Calculated properties

When one H2 molecule in amorphous SiC:H dielectric whose H atomic fraction is 42% (represented by Si₄₀C₄₄H₆₀) (closest guest–host pair H···H at 1.68 Å, in one cell's bottleneck centred 1.78 Å from the nearest atom of the glass without the guest) is calculated with r2SCAN on r2SCAN+rVV10 geometries (remark: not checked against measurements; the glass is a bond-switching model), the permeation activation energy EP (maximum along the most favorable pathway through the glass, measured from the free gas) is 0.53 eV and the energy barrier for diffusion along the easiest path through the glass (highest point minus lowest-energy site) is 0.52 eV.
We ran r2SCAN on r2SCAN+rVV10 geometries on one NO molecule in a-SiCN:H with 39 at.% H (modeled as Si₃₆N₂₂C₂₈H₅₄) (at the diffusion bottleneck of one supercell, ring containing 12 Si, 5 C and 7 N, centred 1.37 Å from the nearest atom of the undistorted network, closest approach O···H 2.02 Å) (remark: not checked against measurements; the glass is a bond-switching model; the search can miss sites where the gas takes an electron or reacts; the top is approximate, as no saddle converged) and found that its permeation activation energy EP (maximum along the most favorable pathway through the glass, measured from the free gas) is 1.25 eV and its energy barrier for diffusion along the easiest path through the glass (highest point minus lowest-energy site) is 1.45 eV.
We ran PBE0-D3(BJ) on r2SCAN+rVV10 geometries on one Ne atom in C₉₆H₅₄ model of a-C:H at 36 at% H (remark: not checked against measurements; the glass is a bond-switching model) and found that its median of ETS − E_gas for permeation over 5 cells (TS: highest point of the easiest path through the glass, gas: free-gas reference state) is 0.87 eV and its median migration energy Em of 5 model cells (deepest site to the peak of the lowest-barrier path across the glass) is 0.84 eV.
When one Ne atom in amorphous SiO₂ network (one amorphous cell, at its Si7O7 ring bottleneck, nearest atom 2.05 Å from the center in the gas-free matrix, minimum penetrant–matrix distance Ne–O 2.49 Å) is calculated with rev-vdW-DF2 on r2SCAN+rVV10 geometries (remark: not checked against measurements; a learned potential made the glass), the permeation activation energy EP (maximum along the most favorable pathway through the glass, measured from the free gas) is 0.40 eV and the energy barrier for diffusion along the easiest path through the glass (highest point minus lowest-energy site) is 0.50 eV.
We ran r2SCAN on r2SCAN+rVV10 geometries on one Kr atom in amorphous Si4O5N2 (at one cell's bottleneck, in a ring of 8 Si, 4 N and 4 O atoms, centred 1.77 Å from the nearest atom of the undisturbed glass, closest contact Kr to O 2.53 Å) (remark: not checked against measurements; a learned potential made the glass) and found that its permeation activation energy EP (maximum along the most favorable pathway through the glass, measured from the free gas) is 4.12 eV and its energy barrier for diffusion along the easiest path through the glass (highest point minus lowest-energy site) is 3.65 eV.
We ran r2SCAN+rVV10 on one NH3 molecule in amorphous H₁₂Si₁₀₈ (a-Si:H, 10 at.% H) (bottleneck of one supercell, 12-atom Si ring, centered 2.25 Å from the nearest atom of the pristine host, shortest guest–host distance 1.79 Å for H···H) (remark: not checked against measurements; a learned potential made the glass; bonds of the glass change; for the intact gas, which may also react with the glass; another electronic state may be lower; a lower path may be missing) and found that its permeation activation energy EP (maximum along the most favorable pathway through the glass, measured from the free gas) is 2.62 eV and its ZPE correction to the activation energy of permeation is 0.08 eV.
We ran rev-vdW-DF2 on r2SCAN+rVV10 geometries on one Ar atom in FSG (SiOF) with 7 at.% F (modeled as Si₃₆F₈O₆₈) (at the bottleneck of one cell, in a ring of 8 Si and 8 O atoms, centered 1.76 Å from the nearest atom of the unperturbed glass, shortest contact Ar–F 2.62 Å) (remark: not checked against measurements; the glass is a bond-switching model) and found that its permeation activation energy EP (maximum along the most favorable pathway through the glass, measured from the free gas) is 1.01 eV and its energy barrier for diffusion along the easiest path through the glass (highest point minus lowest-energy site) is 1.23 eV.
When one H2 molecule in amorphous Al₃O₃N network (bottleneck geometry for a single cell: centre to nearest atom of the empty glass 1.59 Å, ring composition 5 Al, 1 N and 4 O, shortest guest–glass separation H···O 1.40 Å) is calculated with r2SCAN on r2SCAN+rVV10 geometries (remark: not checked against measurements; a learned potential made the glass; for the intact gas, which may also react with the glass), the permeation activation energy EP (maximum along the most favorable pathway through the glass, measured from the free gas) is 2.04 eV and the energy barrier for diffusion along the easiest path through the glass (highest point minus lowest-energy site) is 1.88 eV.
When one CO molecule in H-free amorphous silicon oxycarbide with 9 at.% C (Si₄₂C₁₀O₆₄ model) is calculated with rev-vdW-DF2 on r2SCAN+rVV10 geometries (remark: not checked against measurements; the glass is a bond-switching model; for the intact gas, which may also react with the glass), the median of ETS − E_gas for permeation over 5 cells (TS: highest point of the easiest path through the glass, gas: free-gas reference state) is 0.64 eV and the median migration energy Em of 5 model cells (deepest site to the peak of the lowest-barrier path across the glass) is 0.98 eV.
When one H2 molecule in amorphous TiO₂ network (one amorphous cell, at its Ti5O5 ring bottleneck, nearest atom 1.67 Å from the center in the gas-free matrix, minimum penetrant–matrix distance H–O 2.03 Å) is calculated with rev-vdW-DF2 on r2SCAN+rVV10 geometries (remark: not checked against measurements; a learned potential made the glass; for the intact gas, which may also react with the glass), the permeation activation energy EP (maximum along the most favorable pathway through the glass, measured from the free gas) is 1.28 eV and the energy barrier for diffusion along the easiest path through the glass (highest point minus lowest-energy site) is 1.25 eV.
When one Ar atom in amorphous Si₃N₄ network (bottleneck site of one supercell, within a ring formed by 5 Si and 5 N atoms, centred 2.03 Å from the closest atom of the undistorted network, shortest contact Ar···Si = 2.40 Å) is calculated with r2SCAN on r2SCAN+rVV10 geometries (remark: not checked against measurements; a learned potential made the glass; bonds of the glass change), the permeation activation energy EP (maximum along the most favorable pathway through the glass, measured from the free gas) is 7.07 eV and the energy barrier for diffusion along the easiest path through the glass (highest point minus lowest-energy site) is 5.82 eV.
We ran rev-vdW-DF2 on r2SCAN+rVV10 geometries on one He atom in amorphous HfAl2O5 (at one cell's bottleneck, in a ring of 4 Al, 2 Hf and 6 O atoms, centred 1.55 Å from the nearest atom of the undisturbed glass, closest contact He to O 2.06 Å) (remark: not checked against measurements; a learned potential made the glass) and found that its permeation activation energy EP (maximum along the most favorable pathway through the glass, measured from the free gas) is 1.29 eV and its energy barrier for diffusion along the easiest path through the glass (highest point minus lowest-energy site) is 0.80 eV.